First-principles data

According to DFT (r2SCAN), Ni2BiS in I-42d has a spectral reflectance R(λ) at 450 nm of 53 %, a spectral reflectance R(λ) at 550 nm of 54 %, a spectral reflectance R(λ) at 633 nm of 58 % and a spectral reflectance R(λ) at 650 nm of 59 %.
At the DFT (r2SCAN) level, the Hf-Ni-Pd-Al compound HfNiPdAl in P6_3mc, hexagonal shows an E_form of -0.7 eV per atom.
According to r2SCAN+rVV10, ordered Y2BiAs0.5P0.5 in P2/m, monoclinic has a K0 of 73 GPa.
According to DFT (r2SCAN), the Fe-Rh-Ir compound Fe3RhIr2 in Cmmm, orthorhombic has a net magnetic moment μ of 0.0 Bohr magnetons per atom.
At the r2SCAN+rVV10 level, C14H17BrN2 in P2_1, monoclinic shows a C 2p orbital occupancy per atom of 2.9, an occupied C 2p band centre relative to the VBM of -4.58 eV, a H 1s orbital occupancy per atom of 0.6, an occupied H 1s band centre relative to the VBM of -5.80 eV, a N 2p orbital occupancy per atom of 4.0 and an occupied N 2p band centre relative to the VBM of -5.80 eV.
At the DFT (r2SCAN) level, ordered Ta1.5Nb0.5GaC in P3m1, trigonal shows a distance between the nearest tantalum and carbon atoms of 2.17 angstrom, a distance between the nearest niobium and carbon atoms of 2.19 angstrom and a distance between the nearest tantalum and gallium atoms of 2.81 angstrom.
According to DFT (r2SCAN), Am7O12 (americium oxide) in R-3, rhombohedral has an average net Bader charge per Am atom of 2.18 e and an average net Bader charge per O atom of -1.27 e.
At the r2SCAN+rVV10 level, InSiS3 in C2/m shows an electron effective mass me* along the b direction of 0.19 m₀, a conduction-band effective mass 3° off the bc-plane normal of 1.2 m₀ and an electron effective mass along a direction 3° from [001] of 4.6 m₀.